First-principles data

CaF2-type nickel disilicide by MACE-MPA-0 (machine-learned potential) (remark: without LO-TO splitting) -> highest zone-center phonon 269 cm⁻¹
MgLaCuP2 in P3m1, no. 156 by PBEsol+D3(BJ) (remark: without LO-TO splitting) -> highest zone-center phonon 403 cm⁻¹
ordered AlAs0.25Sb0.75 in P3m1, no. 156 by PET-OMat-S (machine-learned potential) (remark: without LO-TO splitting) -> highest zone-center phonon 344 cm⁻¹
AgCuAl in Fmmm, no. 69 by SevenNet-0 (machine-learned potential) (remark: without LO-TO splitting) -> highest zone-center phonon 329 cm⁻¹